Formula & Symmetry & Theory & Result \\
\hline
V$_{4}$W & R-3m & DFT-r2SCAN & number of 3d electrons per vanadium atom in filled states 4.0; vanadium 3d band centre (filled states only, Fermi level at zero) -1.45 eV; number of 5d electrons per tungsten atom in filled states 5.2; tungsten 5d band centre (filled states only, Fermi level at zero) -2.17 eV \\
ScCo$_{4}$Zn & F-43m & DFT-r2SCAN & number of 3d electrons per scandium atom in filled states 2.1; scandium 3d band centre (filled states only, Fermi level at zero) -2.40 eV; number of 3d electrons per cobalt atom in filled states 7.8; cobalt 3d band centre (filled states only, Fermi level at zero) -2.77 eV; number of 3d electrons per zinc atom in filled states 10; zinc 3d band centre (filled states only, Fermi level at zero) -7.39 eV \\
Pd$_{6}$Cu$_{3}$Sn & P2$_{1}$/m & DFT-r2SCAN & number of 4d electrons per palladium atom in filled states 9.4; palladium 4d band centre (filled states only, Fermi level at zero) -2.72 eV; number of 3d electrons per copper atom in filled states 9.8; copper 3d band centre (filled states only, Fermi level at zero) -2.07 eV; number of 5s electrons per tin atom in filled states 1.3; tin 5s band centre (filled states only, Fermi level at zero) -8.13 eV \\
NaPbCrCl$_{6}$ & P-31c & r²SCAN+U+rVV10 & number of 6s electrons per lead atom in filled states 2.0; Pb 6s-band center vs. VBM (occupied states) -5.93 eV; number of 6p electrons per lead atom in filled states 1.2; number of 3d electrons per chromium atom in filled states 4.4; Cr 3d-band center vs. VBM (occupied states) -2.48 eV; number of 3p electrons per chlorine atom in filled states 5.5 \\